DFT results

We ran DFT (PBE) on hexagonal Be2 Cl1 N2 Y1 in P-6m2, No. 187 and found that its lowest Γ-point phonon frequency excluding acoustic modes (imaginary reported as negative) is -34.20 cm^-1, its mean electronic dielectric constant ε∞ is 6.235 and its direction-averaged n(0) is 2.497.